First-principles data

At the DFT (r2SCAN) level, AsGa5N2P2 (#44) shows a calculated E_g^dir of 0.867 eV.
According to hybrid DFT (HSE06), Heusler GeLiNi2 has a density of states N(E) averaged over approximately E_F ± 0.4 eV of 0.451 states/eV per atom.
According to hybrid DFT (HSE06), a (100)-oriented AsCsF4 surface (#5) (15.2 Å thick film) has a nearest-neighbor distance averaged over all atoms of 2.021 Å, a slab thickness between the outermost nuclei of 13.86 Å and a minimum interatomic distance of 1.748 Å.
According to DFT (r2SCAN), the (11-20) surface of Co3Zn (P-6m2) (7.5 Å film) has a net spin moment of 1.33 μB per atom.